PdAl2 in Fm-3m, (111) surface, 6.9 Å film | AM05 | N(E) within ~0.2 eV of EF: 0.447 states/eV per atom
rhombohedral Ti2Pt2GeSi(11-20) surface in R3m, 4.2 Å film | DFT-PBE (remark: doubtful: it includes the strain energy of another functional's geometry) | γ_surf: 1.92 J m⁻²